Calculated properties

We ran PBEsol on a neutral N-site vacancy in MoN [P63/mmc] (nitrogen-rich, 32 atoms/cell) and found that its defect formation enthalpy ΔHf is 1.7 eV.
When neutral interstitial O in Hf3P2 [Pnma] (hafnium-rich, 40 atoms/cell) is calculated with PBEsol (remark: doubtful), the defect formation enthalpy ΔHf is -4.3 eV.
When a neutral Ag-site vacancy (site 1 of 4) in AuAg9In2 [P4/mmm] (24-atom host supercell, chemical potentials taken from the elemental phases) is calculated with revPBE+D3(BJ) (remark: doubtful: it includes the strain energy of another functional's geometry), the defect formation enthalpy ΔHf is 1.3 eV.
We ran PBE on a neutral Cd-on-Mg antisite defect (site 2 of 3) in Mg6CdZnO8 [P4/mmm] (32-atom host supercell, chemical potentials taken from the elemental phases) and found that its defect formation enthalpy ΔHf is 4.4 eV.
We ran PBE on a neutral Hf-site vacancy (site 1 of 2) in ordered Hf0.75Zr0.25C [Pmmm] (32-atom host supercell, chemical potentials taken from the elemental phases) and found that its defect formation enthalpy ΔHf is 8.9 eV.
When a neutral Ge-site vacancy (site 1 of 2) in ordered Sn0.25Ge0.75O2 [Cmmm] (24-atom host supercell, chemical potentials taken from the elemental phases) is calculated with PBEsol, the defect formation enthalpy ΔHf is 11.6 eV.
We ran r²SCAN on a neutral Te-on-Cu antisite defect in chalcopyrite CuGaTe2 [I-42d] (32-atom host supercell, chemical potentials taken from the elemental phases) (remark: doubtful: it includes the strain energy of another functional's geometry) and found that its defect formation enthalpy ΔHf is 2.5 eV.
We ran PBE+D3(BJ) on a neutral Zn vacancy (site 5 of 5) in MgZn5S3Te3 [Pm] (24-atom cell, from the pure elements) (remark: doubtful: it includes the strain energy of another functional's geometry) and found that its defect formation enthalpy ΔHf is 2.2 eV.
We ran MACE-MPA-0+D3(BJ) (machine-learned potential) on a neutral Bi interstitial in BiSbSeTe2 [Cm] (30-atom cell, from the pure elements) and found that its defect formation enthalpy ΔHf is 1.0 eV.
When a neutral N-site vacancy (next to 6 In) in ordered Sc0.6In0.4N [R-3m] (30-atom host supercell, chemical potentials taken from the elemental phases) is calculated with PBEsol, the defect formation enthalpy ΔHf is 1.5 eV.
We ran r2SCAN+SOC on neutral interstitial F in ThAgPO [P4/nmm] (32-atom host supercell, chemical potentials taken from the elemental phases) (remark: doubtful: it includes the strain energy of another functional's geometry) and found that its defect formation enthalpy ΔHf is -1.5 eV.
We ran PBEsol on a neutral Hf-site vacancy in ordered Hf0.5Zr0.5N [P4/mmm] (32-atom supercell at +1% equibiaxial strain parallel to (001), pure elements as reservoirs) (remark: doubtful) and found that its defect formation enthalpy ΔHf is 2.9 eV.
We ran MACE-MPA-0 (machine-learned potential) on a neutral Ga-on-Se antisite (site 1 of 3) in a sheet of Al5Ga3Te4Se4 (32-atom cell, from the pure elements) and found that its defect formation enthalpy ΔHf is 2.6 eV.
We ran PET-OMat-S+D3(BJ) (machine-learned potential) on a neutral As-site vacancy in zincblende GaAs (arsenic-rich, 32 atoms/cell) and found that its defect formation enthalpy ΔHf is 3.1 eV.
We ran PET-MAD-S 1.6 (machine-learned potential) on a neutral C vacancy (next to 1 Hf and 5 Ti) in Hf2Ti4C3N3 [Cm] (36-atom cell, from the pure elements) and found that its defect formation enthalpy ΔHf is 1.5 eV.
We ran PBEsol on a neutral Sb-on-Pd antisite defect in pyrite-type PdSb2 (palladium-rich, 24 atoms/cell) and found that its defect formation enthalpy ΔHf is 2.6 eV.
We ran PBE on a neutral O vacancy (site 8 of 8) in CdZn3O4 [Cm] (32-atom cell, from the pure elements) and found that its defect formation enthalpy ΔHf is 3.1 eV.
We ran r²SCAN on a neutral Zn-site vacancy in defect chalcopyrite ZnIn2Se4 (35-atom supercell at -1% equibiaxial strain parallel to (001), pure elements as reservoirs) (remark: doubtful: it includes the strain energy of another functional's geometry) and found that its defect formation enthalpy ΔHf is 3.8 eV.
We ran PBE on a neutral N-site vacancy (next to 4 Ge) in ordered Ge2.5Si0.5N4 [R-3m] (28-atom host supercell, chemical potentials taken from the elemental phases) (remark: doubtful: it includes the strain energy of another functional's geometry) and found that its defect formation enthalpy ΔHf is 2.2 eV.
We ran r²SCAN on a neutral Se vacancy in Zn4Se2TeS [I-42m] (32-atom cell, from the pure elements) and found that its defect formation enthalpy ΔHf is 3.8 eV.
When a neutral Ta-site vacancy (site 1 of 4) in ordered Ta0.875Nb0.125C [C2/m] (32-atom host supercell, chemical potentials taken from the elemental phases) is calculated with PBEsol (remark: doubtful: it includes the strain energy of another functional's geometry), the defect formation enthalpy ΔHf is 5.0 eV.
When a neutral Mo vacancy in NbMo [Cmmm] (32-atom cell, Mo-rich) is calculated with PBE, the defect formation enthalpy ΔHf is 3.7 eV.
We ran PBE+D3 on a neutral C-site vacancy (next to 4 C) in SiC3 [R3m] (-0.75% biaxial strain in the (0001) plane (cubic {111}), 28-atom supercell, Si-rich conditions) (remark: doubtful: it includes the strain energy of another functional's geometry) and found that its defect formation enthalpy ΔHf is 4.9 eV.
When a neutral W-site vacancy (site 1 of 2) in Nb3W2C2N3 [P3m1] (40-atom host supercell, chemical potentials taken from the elemental phases) is calculated with PBE, the defect formation enthalpy ΔHf is 5.0 eV.
When a neutral Ga self-interstitial in ordered GaAs0.5Sb0.5 [P3m1] (36-atom host supercell, chemical potentials taken from the elemental phases) is calculated with AM05 (remark: doubtful: it includes the strain energy of another functional's geometry), the defect formation enthalpy ΔHf is 1.4 eV.
When a neutral Ni-on-Al antisite in NiCuAl [P3m1] (27-atom cell, from the pure elements) is calculated with MACE-MPA-0 (machine-learned potential), the defect formation enthalpy ΔHf is -0.2 eV.
We ran r²SCAN on a neutral P vacancy in In2PSb [P3m1] (36-atom cell, from the pure elements) and found that its defect formation enthalpy ΔHf is 2.2 eV.
We ran TPSS on a neutral Si-on-Ge antisite defect in ordered CoGe0.25Si0.75 [R3] (32-atom host supercell, chemical potentials taken from the elemental phases) (remark: doubtful: it includes the strain energy of another functional's geometry) and found that its defect formation enthalpy ΔHf is -0.8 eV.
When neutral interstitial Li in C [R-3m] (36-atom host supercell, chemical potentials taken from the elemental phases) is calculated with PBE (remark: doubtful: it includes the strain energy of another functional's geometry), the defect formation enthalpy ΔHf is -0.3 eV.
We ran r²SCAN on a neutral H interstitial in HfGe5N8 [I-4] (28-atom cell, from the pure elements) (remark: doubtful: it includes the strain energy of another functional's geometry) and found that its defect formation enthalpy ΔHf is 1.4 eV.
We ran SevenNet-l3i5 (machine-learned potential) on neutral interstitial F in Mg4S2SeTe [P3m1] (32-atom host supercell, chemical potentials taken from the elemental phases) and found that its defect formation enthalpy ΔHf is -3.8 eV.
We ran WC on a neutral Zr-on-Ti antisite (site 1 of 2) in HfZrTi2O8 [Pm] (24-atom cell, from the pure elements) (remark: doubtful: it includes the strain energy of another functional's geometry) and found that its defect formation enthalpy ΔHf is -0.9 eV.